Compound	Symmetry	Theory	Average volume per atom [Å3/atom]
CsCuNiF5	No. 74	r²SCAN+U	15.4